Calculated properties

Task: estimate the GGA-PBEsol result for Ag grain boundary diffusion along the Σ9 (221)[11̄0] symmetric tilt boundary in fcc Au (remark: the same calculation in r2SCAN missed its lab check).
Answer: migration energy of the substitutional silver–gold vacancy complex along [11̄0] 0.40 eV, migration energy of the substitutional silver–gold vacancy complex along [114̄] 0.49 eV and E_m of the Ag interstitial/interstitialcy along [114̄] 0.62 eV